crystal, case, method, remark, E_final − E_initial (relaxed slab + outgoing species at rest vs. untouched slab + free projectile) [eV]
"initially bare Si(100), with buckled dimers (p(2×2)), after adding 13.5 F per nm²", "one impact of a neutral 15 eV Ar atom, incident along the normal, on a line that passes 0.72 Å from F 1.0 Å above the top and 1.81 Å from Si 0.2 Å below the top, slab at 0 K", PBEsol on r2SCAN geometries, "not checked against measurements; one trajectory, not a mean", 1.78
rearranged amorphous SiO2 with F, "one impact of a neutral 35 eV Ar atom, normal incidence, aim point 0.1 Å from the highest-lying Si, line–atom distances 0.89 Å (F, 0.8 Å above top) and 0.10 Å (Si, 0.4 Å below top), 0 K slab", PBEsol on r2SCAN geometries, "not checked against measurements; one trajectory, not a mean; a learned potential made the glass", 3.51